Calculated properties

When a 3-atom Ir cluster on TiN(111), with a full layer of F in the places of the next N (lowest form found, including any reaction with the surface) is calculated with DFT-PBEsol (remark: the same calculation in r2SCAN+rVV10 missed its lab check; it reacts with the surface, and a lower structure may well be missing; an idealized termination), the cluster binding energy per atom vs. separated adatoms on the surface (positive = bound) is 0.49 eV, the formation energy per atom with respect to bulk metal is 2.47 eV and the cluster binding energy per atom with respect to atoms in vacuum (> 0 if bound) is 5.91 eV.

When a 4-atom Ag cluster on bare Si(100), with buckled dimers (p(2×2)) (lowest form found, unreacted with the surface) is calculated with rev-vdW-DF2 (remark: the same calculation in r2SCAN+rVV10 missed its lab check; may include a change of the surface itself), the cluster binding energy per atom vs. separated adatoms on the surface (positive = bound) is 0.20 eV and the adatom detachment energy (one atom, final state an isolated adatom) is 0.55 eV.